DFT results

monoclinic GaLa2N3 [C2/c, monoclinic], (001) surface plane, 17.8 Å film by HISS → electron affinity 1.8 eV
orthorhombic SnZrTe4 [Imma, orthorhombic], (110) surface plane, 14.0 Å film by r2SCAN+SOC (remark: doubtful: it includes the strain energy of another functional's geometry) → surface energy 0.2 J/m2